DFT results

Compound  Space group  Case  Method  Result  observed
WO2  P21  temperature: 300  r²SCAN  c-axis κ_lat at 300 K from first-principles Boltzmann transport (r²SCAN) 28.40 W m-1 K-1  -
TiCu₂Se₃  C222, no. 21  temperature: 300  r2SCAN+rVV10  c-axis κ_lat at 300 K from first-principles Boltzmann transport (r²SCAN) 0.77 W m-1 K-1  -
BaGe₂As₂  P4₂mc, no. 105  temperature: 300  r²SCAN  c-axis κ_lat at 300 K from first-principles Boltzmann transport (r²SCAN) 1.54 W m-1 K-1  -
Al₂BeSiAs₄  I4̄, no. 82  temperature: 300  r²SCAN  c-axis κ_lat at 300 K from first-principles Boltzmann transport (r²SCAN) 75.60 W m-1 K-1  -
ordered Mg₀.₂₅Cd₀.₇₅Sb  Pc, no. 7  temperature: 300  r2SCAN+rVV10  c-axis κ_lat at 300 K from first-principles Boltzmann transport (r²SCAN) 1.36 W m-1 K-1  -
SnPbCaTe₃  Imm2, no. 44  temperature: 300  r2SCAN+rVV10  c-axis κ_lat at 300 K from first-principles Boltzmann transport (r²SCAN) 0.70 W m-1 K-1  -
BiPt₂Sc₂Sb  P4̄m2, no. 115  temperature: 300, grain: 50  r²SCAN  c-axis κ_lat at 300 K from first-principles Boltzmann transport (r²SCAN) 9.57 W m-1 K-1; fraction of bulk lattice thermal conductivity retained at a grain size of 50 nm at 300 K (r2SCAN) 39 %  -
CdGa2GeAs4  I-42m  temperature: 300  r2SCAN+rVV10  c-axis κ_lat at 300 K from first-principles Boltzmann transport (r²SCAN) 12.13 W m-1 K-1  -
YMgSi2O5N  C2  temperature: 300  r²SCAN  c-axis κ_lat at 300 K from first-principles Boltzmann transport (r²SCAN) 9.78 W m-1 K-1  -
ordered Mg₂.₇₅Hg₀.₂₅As₂  Cc, no. 9  temperature: 300  r2SCAN+rVV10  c-axis κ_lat at 300 K from first-principles Boltzmann transport (r²SCAN) 0.99 W m-1 K-1  -
Zn3InAsSe3  Pmm2  temperature: 300  r²SCAN  c-axis κ_lat at 300 K from first-principles Boltzmann transport (r²SCAN) 9.72 W m-1 K-1  -
ordered PtSe₁.₅S₀.₅  P3̄m1, no. 164  temperature: 300  r2SCAN+rVV10  c-axis κ_lat at 300 K from first-principles Boltzmann transport (r²SCAN) 0.97 W m-1 K-1  -
Pt₄Y₄O₁₃  Imm2, no. 44  temperature: 300, grain: 50  r²SCAN  c-axis κ_lat at 300 K from first-principles Boltzmann transport (r²SCAN) 12.88 W m-1 K-1; fraction of bulk lattice thermal conductivity retained at a grain size of 50 nm at 300 K (r2SCAN) 33 %  -
zinc blende GaSb  F4̄3m, no. 216  temperature: 300  r²SCAN  c-axis κ_lat at 300 K from first-principles Boltzmann transport (r²SCAN) 37.71 W m-1 K-1; increase in κL from natural abundance to isotopically pure at 300 K in r2SCAN 2.3 %  thermal conductivity 32 W/(m K) (zincblende, single crystal, 300 K)
Al5Sb3Te3  Pmm2  temperature: 300  r2SCAN+rVV10  c-axis κ_lat at 300 K from first-principles Boltzmann transport (r²SCAN) 6.91 W m-1 K-1  -
V₂CdMg₂O₈  P2₁/c, no. 14  temperature: 300  r²SCAN  c-axis κ_lat at 300 K from first-principles Boltzmann transport (r²SCAN) 1.52 W m-1 K-1  -
PtS  P4₂/mmc, no. 131  temperature: 300  r²SCAN  c-axis κ_lat at 300 K from first-principles Boltzmann transport (r²SCAN) 73.17 W m-1 K-1; increase in κL from natural abundance to isotopically pure at 300 K in r2SCAN 5.0 %  -
Ba₃GeTe₅  Pnma, no. 62  temperature: 300  r2SCAN+rVV10  c-axis κ_lat at 300 K from first-principles Boltzmann transport (r²SCAN) 0.30 W m-1 K-1  -
ZrCaO₂  P6₃/mmc, no. 194  temperature: 300  r²SCAN  c-axis κ_lat at 300 K from first-principles Boltzmann transport (r²SCAN) 20.38 W m-1 K-1; ratio of lattice thermal conductivity to coefficient of linear thermal expansion at 300 K (r2SCAN) 3.27 MW/m  -
SnOsRuZr  F4̄3m, no. 216  temperature: 300  r2SCAN+rVV10  c-axis κ_lat at 300 K from first-principles Boltzmann transport (r²SCAN) 19.42 W m-1 K-1; relative increase in κph at T = 300 K with all elements monoisotopic (r²SCAN including dispersion forces) 15.6 %  -
Li2AuTaTe4  P-42m  temperature: 300  r²SCAN  c-axis κ_lat at 300 K from first-principles Boltzmann transport (r²SCAN) 3.63 W m-1 K-1  -
AlScF₆  R3̄, no. 148  temperature: 300  r²SCAN  c-axis κ_lat at 300 K from first-principles Boltzmann transport (r²SCAN) 6.90 W m-1 K-1  -
CePbTeO₆  P2₁2₁2₁, no. 19  temperature: 300  r²SCAN  c-axis κ_lat at 300 K from first-principles Boltzmann transport (r²SCAN) 1.67 W m-1 K-1  -
Cs3KRe2N6  Cmc21  temperature: 300  r²SCAN  c-axis κ_lat at 300 K from first-principles Boltzmann transport (r²SCAN) 0.65 W m-1 K-1  -
CuAgP4  P21  temperature: 300  r²SCAN  c-axis κ_lat at 300 K from first-principles Boltzmann transport (r²SCAN) 1.07 W m-1 K-1  -
Cs2AgIn3Te6  C2/c  temperature: 300  r2SCAN+rVV10  c-axis κ_lat at 300 K from first-principles Boltzmann transport (r²SCAN) 0.21 W m-1 K-1  -
BaSr3Zn4Sn19  R3m  temperature: 300  r²SCAN  c-axis κ_lat at 300 K from first-principles Boltzmann transport (r²SCAN) 0.30 W m-1 K-1  -
cubic CdTe  -  temperature: 300  r2SCAN+rVV10  c-axis κ_lat at 300 K from first-principles Boltzmann transport (r²SCAN) 5.60 W m-1 K-1  thermal conductivity 0.0628 W/(cm K) (zincblende, approximate)
anatase HfO2  I41/amd  temperature: 300  r²SCAN  c-axis κ_lat at 300 K from first-principles Boltzmann transport (r²SCAN) 9.79 W m-1 K-1; ratio of lattice thermal conductivity to coefficient of linear thermal expansion at 300 K (r2SCAN) 9.56 MW/m  HfO2 (phase not stated): thermal conductivity 1.7 W/(m K) (typical insulator ceramic)
Be10O7N2  R3m  temperature: 300, grain: 20  r²SCAN  c-axis κ_lat at 300 K from first-principles Boltzmann transport (r²SCAN) 57.63 W m-1 K-1  -
ScSbO₄  P2/c, no. 13  temperature: 300  r²SCAN  c-axis κ_lat at 300 K from first-principles Boltzmann transport (r²SCAN) 18.04 W m-1 K-1  -
AuBa₂P  Fm3̄m, no. 225  temperature: 300  r2SCAN+rVV10  c-axis κ_lat at 300 K from first-principles Boltzmann transport (r²SCAN) 1.27 W m-1 K-1  -